Simulation summary

At the RPBE//r²SCAN+rVV10 level, the reaction Si2H6(g) + H* → SiH3* + SiH4(g) (exchange with a surface group; the molecule's Si atom gives one of its own H atoms to the leaving group, and takes the surface's) at a surface Si atom at a step's edge on H-terminated Si(001)-(2×1) stepped surface whose SB step edges are not rebonded (4.73 nm² surface cell) (remark: not checked against measurements) shows an adsorption energy before reaction (negative if bound) of 0.20 eV, a reaction energy (from the separated reactants to the separated products) of 0.20 eV, a reaction energy (from the separated reactants to the adsorbed products, before desorption) of 0.34 eV and a desorption energy of the gaseous product of -0.14 eV.